## HfNb2WN4 (P-6m2)
DFT-HSE06 results
density of states within about 0.2 eV of the Fermi level: 0.304 states/eV per atom

## TaCu (P4/nmm)
r2SCAN+SOC results
density of states within about 0.2 eV of the Fermi level: 0.734 states/eV per atom
mean Fermi velocity: 4.521 10⁵ m/s